compound	space group	functional	result
Pu(SeO3)2	P21/c	r2SCAN meta-GGA	electron DOS effective mass 12 m₀; effective density of states at the conduction band edge at 300 K 1.1e+21 cm⁻³; energy of the next same-spin conduction band above the lowest conduction band 0.00 eV; absolute energy difference between the majority- and minority-spin conduction band edges 1.03 eV; mh* 8.5 m₀; m*_DOS,h 7.7 m₀
Sc3SI4Br3	P3m1	r2SCAN+rVV10	electron DOS effective mass 5.6 m₀; effective density of states at the conduction band edge at 300 K 3.3e+20 cm⁻³; E_CB2 − E_CB1 0.00 eV; mh* 1.5 m₀; m*_DOS,h 2.9 m₀; effective density of states in the valence band at 300 K 1.2e+20 cm⁻³
Cs2RhCl4F2	C2/m	r2SCAN+rVV10	electron DOS effective mass 5.4 m₀; effective density of states at the conduction band edge at 300 K 3.2e+20 cm⁻³; energy of the next same-spin conduction band above the lowest conduction band 1.65 eV; absolute energy difference between the majority- and minority-spin conduction band edges 1.47 eV; mh* 8.0 m₀; m*_DOS,h 8.0 m₀
LiBaNpSe3	Cmcm	r2SCAN+rVV10	electron DOS effective mass 0.28 m₀; effective density of states at the conduction band edge at 300 K 3.7e+18 cm⁻³; energy of the next same-spin conduction band above the lowest conduction band 0.63 eV; absolute energy difference between the majority- and minority-spin conduction band edges 0.35 eV; mh* 2.3 m₀; m*_DOS,h 1.6 m₀
Li2FeV(PO4)2	P2_1/m	r2SCAN+U	electron DOS effective mass 10 m₀; effective density of states at the conduction band edge at 300 K 8.5e+20 cm⁻³; energy of the next same-spin conduction band above the lowest conduction band 0.09 eV; mh* 26 m₀; m*_DOS,h 15 m₀; effective density of states in the valence band at 300 K 1.5e+21 cm⁻³
Ac5Bi2O10Cl	C2/m	r2SCAN meta-GGA	electron DOS effective mass 1.8 m₀; effective density of states at the conduction band edge at 300 K 6.3e+19 cm⁻³; E_CB2 − E_CB1 0.91 eV; mh* 2.9 m₀; m*_DOS,h 4.8 m₀; effective density of states in the valence band at 300 K 2.6e+20 cm⁻³
C6H12MgO14P2	P-1	r2SCAN+rVV10	electron DOS effective mass 6.6 m₀; effective density of states at the conduction band edge at 300 K 4.3e+20 cm⁻³; E_CB2 − E_CB1 0.30 eV; mh* 9.7 m₀; m*_DOS,h 7.4 m₀; effective density of states in the valence band at 300 K 5e+20 cm⁻³
NiInCr4Se8	F-43m	r2SCAN meta-GGA	electron DOS effective mass 0.87 m₀; effective density of states at the conduction band edge at 300 K 2e+19 cm⁻³; energy of the next same-spin conduction band above the lowest conduction band 0.22 eV; mh* 1.8 m₀; m*_DOS,h 2.9 m₀; effective density of states in the valence band at 300 K 1.2e+20 cm⁻³
RbCoH4	C2/m	r2SCAN meta-GGA	electron DOS effective mass 2.3 m₀; effective density of states at the conduction band edge at 300 K 9e+19 cm⁻³; E_CB2 − E_CB1 0.25 eV; mh* 1.7 m₀; m*_DOS,h 4.0 m₀; effective density of states in the valence band at 300 K 2e+20 cm⁻³
Th3PuO8	R-3m	r2SCAN meta-GGA	electron DOS effective mass 11 m₀; effective density of states at the conduction band edge at 300 K 9.4e+20 cm⁻³; energy of the next same-spin conduction band above the lowest conduction band 0.00 eV; absolute energy difference between the majority- and minority-spin conduction band edges 0.92 eV; mh* 19 m₀; m*_DOS,h 8.0 m₀
Sc6PoO12	R-3	r2SCAN meta-GGA	electron DOS effective mass 4.3 m₀; effective density of states at the conduction band edge at 300 K 2.2e+20 cm⁻³; E_CB2 − E_CB1 2.59 eV; mh* 2.9 m₀; m*_DOS,h 3.4 m₀; effective density of states in the valence band at 300 K 1.6e+20 cm⁻³
LiSr3Be3(BO3)3F4	R3m	r2SCAN meta-GGA	electron DOS effective mass 0.57 m₀; effective density of states at the conduction band edge at 300 K 1.1e+19 cm⁻³; E_CB2 − E_CB1 1.08 eV; mh* 2.1 m₀; m*_DOS,h 2.0 m₀; effective density of states in the valence band at 300 K 7e+19 cm⁻³
C26H38N6Ni	C2/m	r2SCAN+rVV10	electron DOS effective mass 11 m₀; effective density of states at the conduction band edge at 300 K 9.2e+20 cm⁻³; E_CB2 − E_CB1 0.00 eV; m*_DOS,h 22 m₀; effective density of states in the valence band at 300 K 2.5e+21 cm⁻³; energy separation between the two highest valence bands 0.35 eV
KBaUO4	I4mm	r2SCAN+U	electron DOS effective mass 5.4 m₀; effective density of states at the conduction band edge at 300 K 3.2e+20 cm⁻³; energy of the next same-spin conduction band above the lowest conduction band 0.00 eV; m*_DOS,h 33 m₀; effective density of states in the valence band at 300 K 4.7e+21 cm⁻³; splitting between the top valence band and the next same-spin band 1.19 eV
LiYW2O8	P2/c	r2SCAN meta-GGA	electron DOS effective mass 5.3 m₀; effective density of states at the conduction band edge at 300 K 3e+20 cm⁻³; E_CB2 − E_CB1 0.00 eV; mh* 3.5 m₀; m*_DOS,h 4.1 m₀; effective density of states in the valence band at 300 K 2.1e+20 cm⁻³
C6H11N3O3	P2_1	r2SCAN+rVV10	electron DOS effective mass 2.9 m₀; effective density of states at the conduction band edge at 300 K 1.2e+20 cm⁻³; E_CB2 − E_CB1 0.09 eV; mh* 3.8 m₀; m*_DOS,h 4.6 m₀; effective density of states in the valence band at 300 K 2.5e+20 cm⁻³